Calculated properties

r2SCAN+rVV10 run on AlN(10-10) with Al-NH2 and N-H surface groups, one on each top Al and N atom, reaction N-H* + N-AlMe(OiPr)* → (N)2Al(OiPr)* + CH4 (later ligand exchange; following N-H* + AlMe2(OiPr) → N-AlMe(OiPr)* + CH4; the grafted Al is bonded to one N and one NH2 of the surface), 0.93 nm² simulation cell finished: net charge of the reacting N atom from Bader analysis of the transition state = -1.79 e, net charge of the reacting H atom from Bader analysis of the transition state = 0.31 e, net charge of the reacting Al atom from Bader analysis of the transition state = 2.54 e, net charge of the reacting C atom from Bader analysis of the transition state = -0.48 e
r2SCAN+rVV10 run on clean NiAl(110) slab, etch step NF3(g) → F (on 1 Al) + 2 F (each on 2 Al) + N (on 2 Al and 2 Ni) (NF3 breaking its N-F bond), in-plane supercell area: 0.92 nm2 finished: Bader charge of the reacting N atom in the activated complex = 0.62 e, Bader charge of the reacting F atom in the activated complex = -0.38 e
r2SCAN+rVV10 run on GaN(0001) with co-adsorbed H on surrounding sites, reaction Ga(CH3)3(g) + NH2* → NH(Ga(CH3)2)* + CH4(g) (exchange with a surface group; the two bonds swap partners) at a surface Ga atom, θ_H = 0.75 ML, neighbouring Ga site occupied by H, cell area 1.05 nm² (remark: other bonds change too; the surface rearranged as it relaxed) finished: net charge of the reacting N atom from Bader analysis of the transition state = -1.44 e, net charge of the reacting H atom from Bader analysis of the transition state = 0.37 e, net charge of the reacting Ga atom from Bader analysis of the transition state = 1.46 e, net charge of the reacting C atom from Bader analysis of the transition state = -0.45 e
r2SCAN+rVV10 run on amorphous Si3N4 with 4.3×10¹⁴ cm⁻² NH2 and 4.3×10¹⁴ cm⁻² NH, reaction Ru(tmm)(CO)3 → Ru(tmm)(CO)2* + CO (Ru(tmm)(CO)3 = tricarbonyl(trimethylenemethane)ruthenium) at a full inhibitor layer of methanesulfonic acid (bound by MeSO3H + NH2* → CH3SO3* + NH3; 3.4 per nm²), less one molecule per cell,, 1.16 nm² periodic slab model (remark: an unconfirmed saddle; one patch of a glass that a learned potential made; the slab has a lower form) finished: qB(reacting N, TS) from Bader charge analysis = -1.60 e, qB(reacting Ru, TS) from Bader charge analysis = 0.85 e, qB(reacting C, TS) from Bader charge analysis = 1.15 e